## InGaZnO₄ (space group P2/m), nitrogen atom occupying an oxygen lattice site paired with a lithium atom occupying a zinc lattice site (N_{O}–Li_{Zn}), with its cations ordered, in its lowest form at each charge
DD-r2SCAN results
remark: the supercell may bias an open shell's anisotropy; not checked against measurements
P_min (q = -1, E_F at VBM), lowest principal value of the elastic dipole tensor P_ij (P > 0 for expansion): -2.9 eV
intermediate principal value of the elastic dipole tensor (positive = expansive) for charge state -1, Fermi level at the VBM: 0.0 eV
largest eigenvalue of the defect force-dipole tensor at charge -1, with the Fermi level at the valence band edge (positive when the defect expands the lattice): 1.8 eV